Computed values

Q: What does r²SCAN give for hexagonal cesium scandium zirconium nitride (CsSc2Zr2N5) (#194)?
A: The formation energy from the elements is -1.7 eV/atom.

Q: What does r²SCAN give for rhombohedral manganese germanide (Mn3Ge2) (#166)?
A: The formation energy from the elements is -0.1 eV/atom.

Task: estimate the r2SCAN+rVV10 result for tetragonal potassium mercury aluminum sulfide (KHg2AlS4) (#121).
Answer: formation energy from the elements -0.8 eV/atom

Q: What does r²SCAN give for Nd2Si2O7 (P41212)?
A: The formation energy from the elements is -3.4 eV/atom.

Task: estimate the r²SCAN result for tetragonal Er2Pt9Ga3 intermetallic (#139).
Answer: formation energy from the elements -1.0 eV/atom

Task: estimate the r2SCAN+U result for monoclinic titanium vanadium molybdenum oxide (TiV2MoO10) (#4).
Answer: formation energy from the elements -2.4 eV/atom

Q: What does r²SCAN give for hexagonal zirconium lead boride (Zr10Pb3B16) (#187)?
A: The formation energy from the elements is -0.9 eV/atom.

Q: What does r²SCAN give for monoclinic TiWMo6Co8Si8 (#6)?
A: The formation energy from the elements is -0.5 eV/atom.